DFT results

| Formula | Symmetry | System | Functional | Mean radial displacement of the defect's first coordination shell (positive outward) [Å] | Largest displacement of a host atom [Å] |
|---|---|---|---|---|---|
| monoclinic CdMnSe2 | C2/m | neutral cadmium antisite on the manganese site (Cd_Mn), supercell of 32 atoms | PBEsol | 0.093 | 0.097 |
| rhombohedral NaLiNb2O6 | R3 | neutral oxygen vacancy (V_O) (4-fold site), supercell of 40 atoms | r2SCAN | 0.029 | 0.143 |
| WMo3S8 | Pmm2 | neutral Mo vacancy (site 1 of 3), 24-atom cell | PBE+D3(BJ) | -0.016 | 0.029 |
| cubic ordered Cs0.25Rb0.75H | Pm-3m | neutral rubidium vacancy (V_Rb), supercell of 32 atoms | PBEsol | 0.248 | 0.262 |
| monoclinic ScCu2AlO4 | C2/m | neutral scandium antisite on the aluminum site (Sc_Al), supercell of 32 atoms | PBEsol | 0.151 | 0.168 |
| nickeline (NiAs) | P63/mmc | neutral Ni-on-As antisite, 32-atom cell | PBEsol | 0.033 | 0.088 |
| orthorhombic lithium thiogallate (LiGaS2) | Pmn2_1 | neutral sulfur vacancy (V_S) (next to 1 Ga and 3 Li), supercell of 32 atoms | PBEsol | -0.037 | 0.573 |
| trigonal ZrTa2C3 | P-3m1 | neutral zirconium vacancy (V_Zr), supercell of 24 atoms | PBEsol | 0.049 | 0.074 |
| orthorhombic FeCoB2 | Pmn2_1 | neutral iron vacancy (V_Fe), supercell of 32 atoms | PBEsol | -0.028 | 0.096 |
| V | Im-3m | neutral V vacancy, 32-atom cell | r2SCAN | -0.174 | 0.174 |
| triclinic Sn3ZnO4 | P-1 | neutral tin vacancy (V_Sn) (site 2 of 3), supercell of 32 atoms | PBE+D3(BJ) | 0.134 | 0.509 |
| monoclinic PdNi3Ge2Si2 | Pm | neutral silicon vacancy (V_Si) (6-fold site), supercell of 32 atoms | PBEsol | 0.018 | 0.153 |
| rhombohedral Hf2Zr2C3N | R3m | neutral carbon antisite on the nitrogen site (C_N), supercell of 32 atoms | r2SCAN | -0.014 | 0.021 |
| ZnGeN2 | P3m1 | neutral Zn vacancy, 36-atom cell | PBEsol | 0.043 | 0.096 |
| rhombohedral InFe3O6 | R3 | neutral iron vacancy (V_Fe) (site 2 of 3), supercell of 40 atoms | PBEsol | 0.195 | 0.257 |
| ZrPt3Si4 | Pm | neutral Pt-on-Si antisite (site 4 of 4), 32-atom cell | r2SCAN | 0.074 | 0.407 |
| orthorhombic WReO6 | Cmmm | neutral oxygen vacancy (V_O) (site 6 of 6), supercell of 24 atoms | r2SCAN | 0.151 | 0.336 |
| trigonal YSc2N3 | P-3m1 | neutral nitrogen vacancy (V_N) (next to 6 Sc), supercell of 24 atoms | PBEsol | 0.073 | 0.073 |
| monoclinic ordered Ge0.5Si2.5N4 | Pm | neutral silicon antisite on the nitrogen site (Si_N) (site 8 of 8), supercell of 28 atoms | r2SCAN | 0.263 | 0.462 |
| orthorhombic GaAlB2N4 | Amm2 | neutral nitrogen vacancy (V_N) (next to 2 Al and 2 B), supercell of 32 atoms | r2SCAN | 0.030 | 0.244 |
| orthorhombic ordered AlAs0.75Sb0.25 | Amm2 | neutral aluminum vacancy (V_Al) (next to 3 As and 1 Sb), supercell of 32 atoms | PBE | -0.233 | 0.677 |
| stannite copper cadmium germanium selenide | I-42m | neutral selenium vacancy (V_Se), supercell of 32 atoms | r2SCAN | 0.392 | 0.832 |
| orthorhombic PdCu7 | Pmmm | neutral copper antisite on the palladium site (Cu_Pd), supercell of 32 atoms | LDA | -0.033 | 0.053 |
| Sr2CaO3 | P-3m1 | neutral Ca-on-Sr antisite, under -2.4% of biaxial strain in the (0001) plane ({111} on the underlying cubic axes), 24-atom cell | PBE | -0.061 | 0.064 |
| monoclinic K6Si2O7 | P2_1/c | neutral potassium vacancy (V_K) (site 1 of 3), supercell of 30 atoms | PBE | 0.165 | 0.513 |
| hexagonal ZrMoS4 | P-6m2 | neutral sulfur vacancy (V_S) (next to 3 Mo), supercell of 24 atoms | PBE+D3(BJ) | 0.011 | 0.236 |
| BaCaGa4O8 | Imm2 | neutral Ga vacancy, 28-atom cell | PBEsol | 0.145 | 0.273 |
| monoclinic ordered W0.5Mo0.5S2 | Pm | neutral sulfur vacancy (V_S) (site 2 of 4), supercell of 36 atoms | PBE+D3(BJ) | -0.018 | 0.094 |
| rhombohedral chromium(III) sulfide (Cr2S3) | R-3 | neutral chromium vacancy (V_Cr) (site 3 of 3), supercell of 30 atoms | LDA | -0.043 | 0.116 |
| MgZn2S2Se | P3m1 | neutral Mg vacancy, 24-atom cell | PBEsol | -0.124 | 0.148 |
| monoclinic ordered Ge2.5Si0.5N4 | Pm | neutral germanium vacancy (V_Ge) (site 4 of 5), supercell of 28 atoms | PBEsol | -0.020 | 0.292 |
| orthorhombic In4PAs2Sb | Amm2 | neutral antimony antisite on the phosphorus site (Sb_P), supercell of 32 atoms | PBE | 0.193 | 0.202 |